Calculated properties

According to r²SCAN with HSE06 band edges, the point defect O_i in NaPr(SeO4)2 (P-1) (remark: 4f levels left out) has a double donor level (2+/+) above E_v of 0.44 eV, a double donor level (2+/+) below E_c of 5.34 eV, a donor level (+/0) above E_v of 2.26 eV, a donor level (+/0) below E_c of 3.52 eV, an acceptor level (0/-) above E_v of 2.55 eV and an acceptor level (0/-) below E_c of 3.23 eV.
At the HSE level, the point defect Al_Mg in Mg2GaPN4 (Pmn2_1) shows a transition level (+/-) above E_v of 3.74 eV and a transition level (+/-) below E_c of 0.31 eV.
At the HSE level, the point defect N_O in C4H4CaO6 (C2/c) (Wyck. 8f, x/a = 0.05, y/b = 0.34, z/c = 0.99) shows a transition level (+/-) above E_v of 2.60 eV and a transition level (+/-) below E_c of 3.70 eV.
According to r²SCAN with HSE06 band edges, the point defect v_O in Ba3W2O9 (R-3m) (Wyck. 18h, x/a = 0.16, y/b = 0.84, z/c = 0.56) (remark: further charges may be stable; By its imaginary polar vibration the perfect crystal would distort at 0 K, and these numbers are for the undistorted form) has a double donor level (2+/+) above E_v of 3.46 eV and a double donor level (2+/+) below E_c of 0.67 eV.
According to DD-RSH-CAM, Te on Al's site in BaAl2Te4 (P4/nbm) (site 2d at 0.75 0.25 0.5) has a double donor level (2+/+) above E_v of 0.25 eV, a double donor level (2+/+) below E_c of 2.36 eV, a donor level (+/0) above E_v of 1.25 eV, a donor level (+/0) below E_c of 1.35 eV, an acceptor level (0/-) above E_v of 1.66 eV and an acceptor level (0/-) below E_c of 0.95 eV.
At the HSE level, Li on Mg's site in normal spinel Mg2TiO4 (Fd-3m) (remark: further charges may be stable) shows an acceptor level (0/-) above E_v of 0.93 eV and an acceptor level (0/-) below E_c of 5.37 eV.
According to HSE, the point defect Zn_Cu in Cu2MgSiSeS3 (Cm) (remark: further charges may be stable) has a transition level (+/-) above E_v of 2.51 eV and a transition level (+/-) below E_c of 0.17 eV.
According to r²SCAN+rVV10 with HSE06 band edges, the point defect v_Pr in Cs3Pr2PmS6 (C2/m) (remark: further charges may be stable; 4f levels left out) has a transition level (3+/+) above E_v of 0.64 eV, a transition level (3+/+) below E_c of 2.37 eV, a transition level (+/-) above E_v of 1.28 eV, a transition level (+/-) below E_c of 1.72 eV, a double acceptor level (-/2-) above E_v of 1.31 eV and a double acceptor level (-/2-) below E_c of 1.69 eV.
According to HSE, a vacancy of Al next to interstitial H in alpha-Al2O3 (R-3c) (remark: the host may rearrange around v_Al–H_i(+1)) has a donor level (+/0) above E_v of 1.07 eV and a donor level (+/0) below E_c of 7.04 eV.
According to HSE, Ca on Ga's site next to Fe on Ga's site in β-Ga2O3 (C2/m) has a donor level (+/0) above E_v of 0.62 eV, a donor level (+/0) below E_c of 3.57 eV, an acceptor level (0/-) above E_v of 1.29 eV and an acceptor level (0/-) below E_c of 2.90 eV.
At the HSE level, the point defect v_Hf in CeHf3O8 (P-1) (2i site at (0.23, 0.71, 0.99)) (remark: further charges may be stable) shows a double donor level (2+/+) above E_v of 0.83 eV, a double donor level (2+/+) below E_c of 3.09 eV, a donor level (+/0) above E_v of 1.30 eV, a donor level (+/0) below E_c of 2.62 eV, an acceptor level (0/-) above E_v of 1.77 eV and an acceptor level (0/-) below E_c of 2.15 eV.
According to HSE, the (Hf_Zr–Nb_Zr) defect complex in monoclinic ZrO2 has a donor level (+/0) above E_v of 3.80 eV, a donor level (+/0) below E_c of 1.41 eV, an acceptor level (0/-) above E_v of 4.43 eV and an acceptor level (0/-) below E_c of 0.78 eV.